Formula, Space group, System, Functional, Remark, Result
orthorhombic Ni2Si, Pnma, "Co2Si-type structure, axes b < a < c, in tension along [001], other stresses relaxed", DFT (PBEsol), not checked against measurements, engineering strain corresponding to the ideal tensile strength 14.4 %
RhSi, P213, "B20 structure, in tension along [100], other stresses relaxed", DFT (r2SCAN), not checked against measurements, engineering strain corresponding to the ideal tensile strength 5.4 %
VSi2, P6222, "C40 structure, in tension along [0001], other stresses relaxed", DFT (PBEsol), not checked against measurements, engineering strain corresponding to the ideal tensile strength 20 %
AsGa, F-43m, "ordered substitutional alloy with N occupying 1/8 of the As sites, neutral Ga8As7N cell of symmetry F-43m, in tension along [111], other stresses relaxed", RPBE, not checked against measurements; the structure may change to another form before the highest stress; earlier instabilities weren't tested, engineering strain corresponding to the ideal tensile strength 17.8 %; change in ideal tensile strength relative to the pure host -23.4 %
cubic CeO2, Fm-3m, "fluorite-type structure, in tension along [100], other stresses relaxed", DFT (r2SCAN), "not checked against measurements; run without spin, though a magnetic state lies lower at the highest stress; in r2SCAN an instability sets in before the peak", engineering strain corresponding to the ideal tensile strength 47.5 %
cubic SZn, F-43m, "in tension along [110], other stresses relaxed", DFT (r2SCAN), not checked against measurements, engineering strain corresponding to the ideal tensile strength 27.5 %
hexagonal CdS, P6_3mc, "wurtzite structure, in tension along [0001], other stresses relaxed", DFT (PBEsol), not checked against measurements, engineering strain corresponding to the ideal tensile strength 17.5 %
InN, P63mc, "wurtzite structure, in tension along [2-1-10], other stresses relaxed", DFT (r2SCAN), not checked against measurements, engineering strain corresponding to the ideal tensile strength 18.7 %
hexagonal Si2Ti, P6_222, "C40 structure, in tension along [0001], other stresses relaxed", RPBE, not checked against measurements; in r2SCAN an instability sets in before the peak, engineering strain corresponding to the ideal tensile strength 20 %
ZrO2, P21/c, "baddeleyite structure, axes a < b < c, β = 99°, in tension along [010], other stresses relaxed", RPBE, not checked against measurements; the functionals may not fail in the same way; the crystal gives way abruptly, engineering strain corresponding to the ideal tensile strength 6.9 %
hexagonal Pd2Si, P-62m, "Fe2P-type structure, in tension along [10-10], other stresses relaxed", RPBE, not checked against measurements; the structure may change to another form before the highest stress; in r2SCAN an instability sets in before the peak, engineering strain corresponding to the ideal tensile strength 47.5 %
orthorhombic GeNi, Pnma, "MnP-type structure, axes b < a < c, in tension along [100], other stresses relaxed", DFT (PBEsol), not checked against measurements, engineering strain corresponding to the ideal tensile strength 25 %
HfC, Fm-3m, "in tension along [110], other stresses relaxed", DFT (PBEsol), not checked against measurements; in r2SCAN an instability sets in before the peak, engineering strain corresponding to the ideal tensile strength 27.5 %
cubic AlMo3, Pm-3n, "Cr3Si-type structure, in tension along [100], other stresses relaxed", RPBE, not checked against measurements; in r2SCAN an instability sets in before the peak, engineering strain corresponding to the ideal tensile strength 27.5 %